Task: estimate the r2SCAN+rVV10 result for a substrate-free HfO₂ film 6 cation layers thick, cut parallel to the (001) plane of the antipolar Pbca crystal (indexed on a 10.0 × 5.2 × 5.0 Å cell, with 5 H2O taken up on each face per 52 Å² cell) (remark: not checked against measurements; some molecules are loosely bound and turn easily; sensitive to the arrangement of H; the k-mesh can miss a band edge).
Answer: electron affinity (from the bulk band edge, mean of both faces) 1.42 eV

Task: estimate the one-shot HSE06 on r2SCAN+rVV10 orbitals and geometries result for a free-standing (110) slab of polar orthorhombic (Pca21) Hf₀.₅Zr₀.₅O₂ with 8 cation layers (polar axis c, Hf and Zr in alternate planes, at -1.5% biaxial strain, bare) (remark: not checked against measurements; the k-mesh can miss a band edge).
Answer: electron affinity (from the bulk band edge, mean of both faces) 1.03 eV

Task: estimate the HSE06 on r2SCAN+rVV10 geometries result for a free-standing (010) slab of polar orthorhombic (Pca21) ZrO₂ with 6 cation layers (polar axis c, with 1 NH3 taken up on each face per 27 Å² cell) (remark: not checked against measurements; sensitive to the arrangement of H; the k-mesh can miss a band edge).
Answer: electron affinity (from the bulk band edge, mean of both faces) 0.88 eV

Task: estimate the HSE06 on r2SCAN+rVV10 geometries result for the 4-cation-layer unsupported (112) slab of anatase TiO₂ (space group I41/amd) (bare) (remark: not checked against measurements; the k-mesh can miss a band edge).
Answer: electron affinity (from the bulk band edge, mean of both faces) 5.25 eV